DFT results

| Formula | Symmetry | Method | Remark | Energy of mixing from Zr2MoO6 and Hf2MoO6 in the C2/m structure [meV/atom] |
|---|---|---|---|---|
| HfZrMoO6 | Cm | DFT-LDA | doubtful: it includes the strain energy of another functional's geometry | -0.082 |